* D88 Ti5Si3, Sn_Si, site fraction 1/12: PET-MAD-S 1.6 (machine-learned potential) substitution energy 1.51 eV
* FePt3 (space group P4/mmm), Hf substituting for Fe, 1 in 8: PBEsol substitution energy -3.41 eV
* Mo3SnS7Te (space group P3m1), Sc substituting for Mo (site 1 of 3), 1 in 9: rVV10 substitution energy -1.20 eV
* trigonal Nb3V8Al (space group P3m1), Ta_V (site 2 of 4), site fraction 1/24: r2SCAN substitution energy 0.38 eV